PET-OMat-S (machine-learned potential) predicts that Al₅CoTaTi₃ (P4mm) has a volume of 15 Å³ per atom.
PET-OMAD-S (machine-learned potential) predicts that YPd5Se (P4/mmm) (+1.5% uniaxial strain along [001]) has a volume of 17 Å³ per atom.
HSE06 gives stannite-type AZTS (external pressure of 6 GPa) a volume of 21 Å³ per atom.
vdW-DF-C09 predicts that CuSrAs (P6₃/mmc) has a volume of 22 Å³ per atom.
HSE06 predicts that Cu₃Ir₂Ni (Pmmm) has a volume of 12 Å³ per atom.
PBEsol gives Nb₁₁Ta (Immm) (-1% biaxial strain parallel to (010)) a volume of 17 Å³ per atom.
r²SCAN predicts that Cu₂Co₂MoTi₃ (P4mm) has a volume of 13 Å³ per atom.
MACE-MPA-0 (machine-learned potential) predicts that GaCo₄Fe (C2/m) has a volume of 12 Å³ per atom.
HSE06+D3(BJ) gives In₃BN₂Sb₂ (Pm) a volume of 20 Å³ per atom.
PBEsol predicts that Al₂In₃P₂As₃ (Imm2) has a volume of 25 Å³ per atom.
MS-PBEl predicts that AlPd₂Y (P6₃/mmc) has a volume of 19 Å³ per atom.
HSE12s predicts that Fe3Ir2PdNi6 (Pmm2) (remark: doubtful: the cell isn't fully relaxed) has a volume of 13 Å³ per atom.